{"compound": "(0001) face of beta-Si3N4 carrying 6.0 NH2 sites and 6.0 NH sites per nm²", "system": "band of the Si-I stretch of I bonded to Si (mixed with the skeletal bend at SiH2 bonded to I and N; one mode per cell) at the reacting site after the step N-H* + SiH2I2 → N-SiH2I* + HI, 1.5 nm² surface cell", "method": "rev-vdW-DF2", "remark": "not checked against measurements; the product may have lower forms; less sure, as it couples to atoms that were held", "infrared intensity (per cell, field normal to the surface) [km/mol]": 8.0}
{"compound": "hydroxylated α-cristobalite SiO2(101) (single silanols, 4.9 OH/nm²)", "system": "band of the bend of OH bonded to Si (the lower in wavenumber of 2 such; one mode per cell) at the reacting site after the step O-HfCl3* + H2O → O-HfCl2(OH)* + HCl (earlier: HfCl4 binds at O-H and loses Cl as HCl), 1.6 nm² surface cell", "method": "r2SCAN+rVV10", "remark": "not checked against measurements; the product may have lower forms; less sure, as it couples to atoms that were held", "infrared intensity (per cell, field normal to the surface) [km/mol]": 42}
{"compound": "otherwise H-covered Si(001)-2×1", "system": "band of the antisymmetric Si-H stretch of SiH2 bonded to Cl and Si (one mode per cell) at the reacting site after the step SiH2Cl2(g) → SiH2Cl* + Cl* (at the two atoms of one dimer (bare Si and bare Si)), 2.4 nm² cell", "method": "GGA-PBEsol", "remark": "not checked against measurements; the product may have lower forms", "infrared intensity (per cell, field normal to the surface) [km/mol]": 3.0}
{"compound": "bare AlN(10-10)", "system": "band of the rock of CH3 bonded to N (the 4th highest in wavenumber of 4 such; one mode per cell) at the reacting site after the step SiMe3(NMe2) → SiMe3* + NMe2*, 0.9 nm² surface cell", "method": "GGA-PBEsol", "remark": "not checked against measurements; the product may have lower forms; rough, from few k-points", "infrared intensity (per cell, summed over both in-plane directions) [km/mol]": 1.4}
{"compound": "bare Ru(0001)", "system": "band of the up-and-down vibration of H bonded to three Ru (mixed with the in-plane vibration of H bonded to three Ru; one mode per cell) at the reacting site before the step Me* + H* → CH4 (earlier: CH4 dissociates at a bond to H), 1.0 nm² cell", "method": "GGA-PBEsol", "remark": "not checked against measurements", "infrared intensity (per cell, field normal to the surface) [km/mol]": 0.0}
{"compound": "clean GaN(0001)-2×2 with Ga adatoms", "system": "band of the O-H stretch of OH bonded to Ga (one mode per cell) at the reacting site after the step H2O(g) → OH* + H* (at an adatom and the nearest rest atom (bare Ga and bare Ga)), 1.0 nm² surface cell", "method": "GGA-PBEsol", "remark": "not checked against measurements; the product may have lower forms", "infrared intensity (per cell, field normal to the surface) [km/mol]": 0.1}
{"compound": "hydroxylated monoclinic HfO2(-111) slab carrying 2.3 bridging and 2.3 terminal OH groups per square nanometer", "system": "band of the Si-N stretch of N bonded to two C, Hf and Si (mixed with the skeletal bend at N bonded to two C, Hf and Si; symmetric Si-C stretch of CH3 bonded to Si; one mode per cell) at the reacting site after the step O-H* + SiMe2(NMe2)2 → O-SiMe2(NMe2)* + HNMe2, 1.3 nm² surface cell", "method": "GGA-PBEsol", "remark": "not checked against measurements; the product may have lower forms; rough, from few k-points", "infrared intensity (per cell, summed over both in-plane directions) [km/mol]": 46}
{"compound": "hydroxyl-covered (0001) face of alpha-Al2O3 with 15.3 bridged OH groups/nm²", "system": "band of the O-H stretch of hydrogen-bonded OH bonded to two Al (the 2nd highest in wavenumber of 4 such; 3 modes per cell) at the reacting site before the step O-H* + O-MoF5* → (O)2MoF4* + HF (earlier: MoF6 binds at O-H and loses F as HF), 1.4 nm² surface cell", "method": "GGA-PBEsol", "remark": "not checked against measurements", "infrared intensity (per cell, field normal to the surface) [km/mol]": 110}
{"compound": "H-covered Ge(111) surface", "system": "band of the rock of AsH2 bonded to Ge (one mode per cell) at the reacting site after the step AsH3(g) + H* → AsH2* + H2(g) (at a surface Ge atom), 1.2 nm² surface cell", "method": "r2SCAN+rVV10", "remark": "not checked against measurements; this method's intensities are noisy on Si and Ge, and weak ones by twofold or more; the product may have lower forms", "infrared intensity (per cell, field normal to the surface) [km/mol]": 0.0}
{"compound": "H:Si0.5Ge0.5(100)-2×1 with both atoms of every dimer singly H-terminated", "system": "band of the Si-H stretch of SiH bonded to two Ge and Si (mixed with the Si-H stretch of SiH bonded to Ge and two Si; 2 modes per cell), 1.2 nm² surface cell", "method": "GGA-PBEsol", "remark": "not checked against measurements; one random arrangement of the alloy; rough, from few k-points", "infrared intensity (per cell, summed over both in-plane directions) [km/mol]": 41}